Computed values

| Crystal | Symmetry | Theory | Density of states within about 0.2 eV of the Fermi energy [states/eV per atom] |
|---|---|---|---|
| AgAuIn2Bi2 | F222 | DFT-LDA | 0.396 |